DFT results

At the LDA on r2SCAN+rVV10 geometries level, an isolated slab with 8 metal-atom layers built from bulk P42/nmc HfO2 in the (112) orientation (orientation given for a 3.6 × 3.6 × 5.2 Å bulk cell, each surface carrying 2 adsorbed H2O per 36 Å²) (remark: the same calculation in r2SCAN+rVV10 missed its lab check; it may have no barrier to the lower form; only metastable) shows a surface energy γ (mean of both faces, relative to the crystal and free H2O at 0 K) of 0.14 J/m² and an energy of adsorption on the initially bare film, per H2O (negative when energetically favoured) of -2.014 eV.